Q: What does rev-vdW-DF2 give for TaNiCu2 [P4/mmm]?
A: The N(E) within ~0.2 eV of E_F is 0.693 states/eV per atom and the Fermi velocity averaged over the Fermi surface is 3.210 10⁵ m/s.

Task: estimate the SCAN result for Pt2Nb [#71].
Answer: N(E) within ~0.2 eV of E_F 0.484 states/eV per atom and Fermi velocity averaged over the Fermi surface 6.711 10⁵ m/s

Q: What does r2SCAN+rVV10 give for CoMo [#123] (on the lattice of MoIr)?
A: The N(E) within ~0.2 eV of E_F is 1.028 states/eV per atom, the Fermi velocity averaged over the Fermi surface is 4.494 10⁵ m/s, the spin polarization P close to the Fermi level is -2.61 % and the max. atomic spin moment m_s is 1.772 Bohr magnetons.

Q: What does PBEsol give for Ga2B2N2SbAs [Cm]?
A: The N(E) within ~0.2 eV of E_F is 0.085 states/eV per atom.

Q: What does LDA give for InGaYLa [#216]?
A: The N(E) within ~0.2 eV of E_F is 0.492 states/eV per atom and the Fermi velocity averaged over the Fermi surface is 4.008 10⁵ m/s.

Task: estimate the PBEsol result for Al2Rh3La [#191].
Answer: N(E) within ~0.2 eV of E_F 0.542 states/eV per atom, G_VRH 77.47 GPa, VRH-averaged elastic modulus E 198.2 GPa, stiffness matrix element C11 251.9 GPa, stiffness matrix element C12 76.18 GPa and stiffness matrix element C13 107.5 GPa

Task: estimate the vdW-DF-cx result for InScTe2 [#194].
Answer: N(E) within ~0.2 eV of E_F 0.191 states/eV per atom

Task: estimate the PBEsol result for SrRh2As2 [I4/mmm] (+1.2% uniaxial strain along [001]).
Answer: N(E) within ~0.2 eV of E_F 0.591 states/eV per atom, strain energy 0.287 meV atom⁻¹ and uniaxial stress σ (positive in tension) 0.592 GPa

Task: estimate the WC result for RuZr4 [#87].
Answer: N(E) within ~0.2 eV of E_F 1.143 states/eV per atom

Task: estimate the PBEsol result for Zn2PbO4 [Cmmm].
Answer: N(E) within ~0.2 eV of E_F 0.120 states/eV per atom

Q: What does optPBE-vdW give for D022 Ni3W?
A: The N(E) within ~0.2 eV of E_F is 0.731 states/eV per atom and the Fermi velocity averaged over the Fermi surface is 3.005 10⁵ m/s.

Q: What does PBEsol give for SnSiGe2 [P3m1] (at 4.5 GPa)?
A: The N(E) within ~0.2 eV of E_F is 0.121 states/eV per atom.

Q: What does r2SCAN give for Sn2AuInNi2 [#115] (on the lattice of Cu2InAuSn2)?
A: The N(E) within ~0.2 eV of E_F is 0.504 states/eV per atom.

Q: What does r2SCAN-L give for rock-salt TaC (+2.25% shear strain between [001] and [110])?
A: The N(E) within ~0.2 eV of E_F is 0.320 states/eV per atom, the Fermi velocity averaged over the Fermi surface is 9.306 10⁵ m/s, the strain energy is 3.294 meV atom⁻¹ and the stress in shear is 4.250 GPa.

Q: What does HSE06 give for Sc4AsSe3 [#65] (+3% biaxial strain in the (001) plane, other dimensions held)?
A: The N(E) within ~0.2 eV of E_F is 0.419 states/eV per atom, the strain energy is 21.44 meV atom⁻¹ and the mean in-plane stress σ_∥ (positive = tensile) is 5.292 GPa.

Q: What does rev-vdW-DF2 give for GaCoBa2 [#160]?
A: The N(E) within ~0.2 eV of E_F is 1.185 states/eV per atom.